{"compound": "indium gallium zinc oxide (InGaZnO4)", "space_group": "No. 10", "system": "Al_{Ga}-N_{O} complex, with its cations ordered, in its lowest form at each charge", "method": "DFT (r2SCAN)", "remark": "the pair may not be bound; the supercell may bias an open shell's anisotropy; not checked against measurements", "slope of the formation energy with tensile biaxial strain in the (001) plane (charge 0) [meV/%]": 13, "slope of the formation energy with tensile strain under uniaxial stress along [100] (charge 0) [meV/%]": 8}
{"compound": "an isolated pair of neutral Zn and Lu atoms", "system": "lowest electronic state found, classical scattering by the repulsive part of the potential, by centre-of-mass energy", "method": "scalar-relativistic CCSD(T)", "remark": "not checked against measurements; less sure, as one determinant describes the pair poorly", "momentum-transfer cross section (at 100 eV) [Å²]": 4.32}
{"compound": "clean W(110) surface", "system": "reaction MoO2Cl2 → MoO2Cl2* (between the inhibitors) at a full inhibitor layer of pyridine (bound by pyridine → C5H4N* + ½ H2; 4.7 per nm²), 1.48 nm² cell, gas at 10 Pa", "method": "transition-state theory on rev-vdW-DF2//r2SCAN+rVV10", "remark": "not checked against measurements; from a constrained structure, not a true saddle; the adsorbed precursor is ionized, so this holds only at about one per cell; the inhibitors move aside, over an unknown barrier; the top may be a constrained point on the way into the layer; with estimated vibrations", "log10 of the rate constant of the reaction from the adsorbed state in s⁻¹ (400 °C)": 7.5}
{"compound": "amorphous indium gallium zinc oxide with an atomic ratio of In:Ga:Zn = 3:1:2", "system": "O atom (bonded to 2 In and 2 Zn at 2.04 to 2.15 Å), defect-free, quenched sample 6", "method": "DFT (r2SCAN)", "remark": "such values missed their lab check; a learned potential made the glass", "quadrupole coupling C_Q of ¹⁷O [MHz]": 2.72, "field-gradient asymmetry η": 0.47}
{"compound": "strontium copper arsenide (SrCu4As2)", "space_group": "No. 166", "system": "r2SCAN structure", "method": "LAK + Boltzmann transport with a constant mean free path", "remark": "the same calculation in r2SCAN missed its lab check", "ordinary weak-field Hall coefficient at 295 K (negative if electron-like) (field along a) [×10⁻¹⁰ m³/C]": -14.1, "ordinary weak-field Hall coefficient at 295 K (negative if electron-like) (field along c) [×10⁻¹⁰ m³/C]": 7.54, "ordinary weak-field Hall coefficient at 295 K (negative if electron-like) (averaged over directions) [×10⁻¹⁰ m³/C]": -6.91}
{"compound": "a-HfO2 with a surface OH coverage of 6.7 per nm²", "system": "reaction O-H* + Ru(EtCp)(NC4H4) → O-Ru(NC4H4)* + EtCpH (Ru(EtCp)(NC4H4) = (ethylcyclopentadienyl)(pyrrolyl)ruthenium), 1.19 nm² cell, gas at 10 Pa", "method": "transition-state theory on optB88-vdW//r2SCAN+rVV10", "remark": "r2SCAN+rVV10 missed its lab check on sticking probabilities; one patch of a glass that a learned potential made; with estimated vibrations", "log10 of the rate constant of the reaction from the adsorbed state in s⁻¹ (250 °C)": -8.7}
{"compound": "a-SiO2 (1 OH : 6 Si) with a single In interstitial", "system": "charge +1, mean over cells", "method": "HSE06 on r2SCAN geometries", "remark": "not checked against measurements; the glass is a bond-switching model", "barrier to migrate 10 Å from its lowest site [eV]": 1.05}
{"compound": "junction of two Si-terminated CaF2-type CoSi2(111) electrodes separated by a layer of O with an areal density of 8.2 atoms nm⁻²", "system": "listed from the bottom up, close-packed rows parallel, the two leads aligned", "method": "DFT (PBEsol)", "remark": "the same calculation in r2SCAN missed its lab check; an idealized interface; the parted faces rebuild; a lower structure may exist", "work of separation (at the weakest cut) [J/m²]": 1.88}